First-principles data

According to DFT-r2SCAN, a (101)-oriented surface of MnCoB (Fmmm, no. 69) has a surface formation energy of 2.5 J/m².
According to DFT-r2SCAN, LaMoGa (P4/nmm, no. 129) has a volume per atom of 23 Å^3/atom.
According to DFT-r2SCAN, Ba3LaWAs5 (P-1, no. 2) has a ΔEf of -1.2 eV atom⁻¹.
According to diffusion Monte Carlo on cohesion (with LDA's fixed nodes, against r2SCAN), Sr3AsP (R3c, no. 161) has a diffusion Monte Carlo correction to the cohesive energy of -0.18 eV atom⁻¹.